First-principles data

* Ti₂ZrBa₃O₉ (space group Pmm2, orthorhombic), at p = 1.5 GPa: DFT-PBE effective mass of electrons 0.70 m_e